Simulation summary

orthorhombic Rb2NaAgTiSe4 in #21; DFT (r2SCAN); distance from Se to its farthest first-shell neighbor: 2.833 angstrom
rhombohedral Mg2Cd4ZnS7 in #160; vdW-DF-C09; calculated VBM–CBM gap: 1.55 eV